DFT results

## Ga$_{0.875}$Al$_{0.125}$N/Ga$_{0.25}$Al$_{0.75}$N heterojunction on a (0001) AlN substrate
HSE06 + SOC results
conduction band discontinuity ΔE$_c$ (positive if higher in Ga0.25Al0.75N): 0.813 eV
calculated E$_g$(Ga0.875Al0.125N): 3.58 eV
calculated E$_g$(Ga0.25Al0.75N): 5.04 eV

## Fm-3m LuN(100) on R-3c Al2O3(0001)
r2SCAN+rVV10 results
work of separation: 2.00 J/m²
minimum distance across the interface d$_{min}$: 1.85 Å
interfacial dipole: 0.428 eV